Calculated properties

## third intermediate in the aqueous cleavage of the Si-N bond of SiF3-NHSiH3 (a cluster model of silicon nitride) by OH⁻ with N(CH3)4⁺, 3 further explicit waters, etchant at 1 mol/L, its parts already together, associative path; at this point: adduct
B3LYP-D4/C-PCM results
r(Si–N_leaving): 2.102 Å
new-bond length d(Si–O): 1.581 Å
angle between the newly bound group and the leaving group at the reaction center: 90 °

## bare Cu(111) versus amorphous SiO2 with 4.1 OH per nm², initial uptake of HfCl4 with no inhibitor, precursor at 10 Pa
transition-state theory on optB88-vdW//r²SCAN+rVV10 (no better than guessing on published processes) results
remark: r2SCAN+rVV10 missed its lab check on sticking probabilities; first steps on ideal surfaces, not a film's selectivity; one patch of a glass that a learned potential made; the limits are for a further step that takes 1 s or no time; the slab has a lower form; this approach missed its lab check on selectivity
lower bound on the uptake rate on Cu(111) relative to that on SiO2 at 150 °C, as log10: -8.1
lower bound on the uptake rate on Cu(111) relative to that on SiO2 at 250 °C, as log10: -9.6
lower bound on the uptake rate on Cu(111) relative to that on SiO2 at 350 °C, as log10: -10.5
upper bound of log_10(r_Cu(111)/r_SiO2), r = uptake rate, at 150 °C: 0.0
upper bound of log_10(r_Cu(111)/r_SiO2), r = uptake rate, at 250 °C: 0.0
upper bound of log_10(r_Cu(111)/r_SiO2), r = uptake rate, at 350 °C: 0.0